Calculated properties

| crystal | system | functional | net magnetic moment μ [Bohr magnetons per atom] |
|---|---|---|---|
| MnBi2Se4 | sheet | PBE | 0.7 |